Calculated properties

crystal; space group; case; method; remark; net moment [μB per atom]
Ni₄Pd; I4/mmm, #139; (110) surface plane, 9.0 Å film; hybrid DFT (HSE06); doubtful: the cells may be in different spin or electronic states, so their differences needn't come from the stated change; 0.80